Compound	Method	Remark	Adatom energy at the step bottom relative to the terrace [eV]
Rh monomer at an A step (square microfacet) on Pt(111)	r2SCAN+rVV10	functionals disagree on its spin; the slab's magnetism may be an artefact	-1.191
a single Au adatom at a B step (with a triangular microfacet) of Ti(0001)	RPBE	-	-0.173
single Mg atom adsorbed at a close-packed step of Rh(100)	r2SCAN+rVV10	the program warned about an electronic state; the slab's magnetism may be an artefact	-0.417
single Co atom adsorbed at the B step edge (triangular microfacet) of Pd(111)	PBEsol	the adatom is metastable, as it's lower once it enters or rearranges the surface	-0.880
single Ru atom adsorbed at the B step edge (triangular microfacet) of Re(0001)	PBEsol	-	-0.769
Pt monomer at an A step (square microfacet) on Cu(111)	r2SCAN+rVV10	the adatom is metastable, as it's lower once it enters or rearranges the surface	-1.101
a single In adatom at a B step (with a triangular microfacet) of Ag(111)	PBEsol	-	-0.596
a single Sn adatom at a B step (with a triangular microfacet) of Hf(0001)	PBEsol	-	-0.714
single Ti atom adsorbed at a close-packed step of Nb(110)	r2SCAN+rVV10	functionals disagree on its spin; the slab's magnetism may be an artefact	-0.902
Al monomer at an A step (square microfacet) on Ir(111)	r2SCAN+rVV10	-	-1.469
a single Pt adatom at an A step (with a square microfacet) of Au(111)	PBEsol	-	-1.172
single Al atom adsorbed at a close-packed step of V(110)	PBEsol	-	-0.954